DFT results

1. trigonal BiHgP (P3m1): PET-OMAD-S (machine-learned potential) mean atomic volume 24.7 A^3/atom
2. rhombohedral AuCa₂P (R3m): PET-OMAD-S (machine-learned potential) (remark: without LO-TO splitting) highest optical phonon frequency at Γ 263 cm^-1
3. NiIr5 (P-6m2): GGA-PBEsol bulk elastic modulus 355 GPa
4. orthorhombic zinc silicate (Zn₂SiO₄) (Cmmm): TPSS theoretical energy gap 1.96 eV [measured: Zn2SiO4 (willemite, R-3): band gap = 5.4 eV]
5. cubic MnMoV₂ (F-43m): r²SCAN ρ 8.079 g cm⁻³, average nearest-neighbor distance ⟨dNN⟩ 2.565 Å, unit-cell edge length a 5.923 Å, ⟨dNN⟩ (Mn site, 8-fold coordination) 2.565 Å
6. LiTaOsPb (F-43m): SCAN mean atomic volume 16.0 A^3/atom
7. rhombohedral Al₃As₅GaIn (R3m): r²SCAN+rVV10 reciprocal of the direction-averaged inverse hole effective mass 0.235 m0
8. tetragonal BrOP (P4/nmm): vdW-DF-cx ΔEf -0.76 eV/atom
9. rhombohedral Ag₂Br₂KLi₂N (R-3m): M06-SX conduction-band effective mass 0.29 m0
10. cubic AgPt₇ (Fm-3m): GGA-PBEsol isotropic shear modulus μ (Hill approximation) 82.16 GPa, VRH-averaged elastic modulus E 223.5 GPa, elastic stiffness coefficient c11 347.0 GPa, elastic stiffness coefficient c12 225.3 GPa, elastic stiffness coefficient c44 100.5 GPa, Poisson's ratio (Voigt–Reuss–Hill average) 0.360
11. monoclinic Al₂Bi₃Ga₃Sb₂ (C2), +2.4% biaxial (001) strain at constant perpendicular cell length: GGA-PBEsol lowest optical phonon frequency at Γ (imaginary shown as negative) 50.39 cm^-1
12. monoclinic GeIn₂Se₄Sn (P2/m): HSE theoretical energy gap 0.00 eV